[r²SCAN] Sr8AgGa2 (Cm): nearest neighbours (Sr–Ga) = 3.22 Å, nearest neighbours (Sr–Ag) = 3.35 Å
[r²SCAN] Sc3NiGa3 (C2/m): nearest neighbours (Ni–Ga) = 2.35 Å, nearest neighbours (Ga–Ga) = 2.51 Å, nearest neighbours (Sc–Ga) = 2.82 Å
[r²SCAN] Zr3Fe8Ga (R3m): nearest neighbours (Fe–Fe) = 2.45 Å, nearest neighbours (Fe–Ga) = 2.83 Å, nearest neighbours (Zr–Fe) = 2.83 Å
[r²SCAN] Ti2CoNiIr2Ga2 (P-4m2): nearest neighbours (Co–Ga) = 2.60 Å, nearest neighbours (Ir–Ga) = 2.60 Å, nearest neighbours (Ni–Ga) = 2.60 Å, nearest neighbours (Ti–Co) = 2.60 Å, nearest neighbours (Ti–Ir) = 2.60 Å
[r²SCAN] Sc4NiBi2 (I4/mcm): nearest neighbours (Sc–Ni) = 2.70 Å, nearest neighbours (Sc–Bi) = 3.04 Å
[r²SCAN+U] Rb3CdNp2O9 (P3m1): nearest neighbours (Np–O) = 1.96 Å, nearest neighbours (Cd–O) = 2.29 Å, nearest neighbours (Rb–O) = 3.00 Å
[r²SCAN] Sc3MgAl2 (P4/mmm): nearest neighbours (Sc–Al) = 2.93 Å, nearest neighbours (Sc–Mg) = 3.07 Å
[r²SCAN+rVV10] Cs2SnAs (Pbcm): nearest neighbours (Sn–As) = 2.76 Å, nearest neighbours (Cs–As) = 3.60 Å
[r²SCAN+U] CoMn(PO4)2 (P1): nearest neighbours (P–O) = 1.49 Å, nearest neighbours (Mn–O) = 1.83 Å, nearest neighbours (Co–O) = 1.87 Å
[r²SCAN] Zr2Pd2AlBi (I-42d): nearest neighbours (Zr–Pd) = 2.65 Å, nearest neighbours (Pd–Al) = 2.68 Å, nearest neighbours (Pd–Bi) = 2.81 Å
[r²SCAN+U] AgMnO3 (Cmmm): nearest neighbours (Mn–O) = 1.90 Å, nearest neighbours (Ag–O) = 2.04 Å
[r²SCAN] La2PuO6 (Immm): nearest neighbours (Pu–O) = 2.12 Å, nearest neighbours (La–O) = 2.41 Å